PBEsol gives CaF2 (Fm-3m) (initially fluorite-type) a ν_VRH of 0.291, a longitudinal acoustic velocity (polycrystalline average) of 6.625 km s⁻¹, a S-wave velocity of the polycrystalline material of 3.599 km s⁻¹ and a θ_D from elastic constants of 505.0 K. In the lab, CaF2 (Fm-3m) shows a Poisson's ratio of 0.29 (fluorite), a longitudinal speed of sound of 6.679 km/s (295.5 K, Hill average of single-crystal constants), a transverse speed of sound of 3.664 km/s (fluorite, 298 K, Hill average of single-crystal constants, pulse ultrasonic) and a Debye temperature of 474 K (representative value).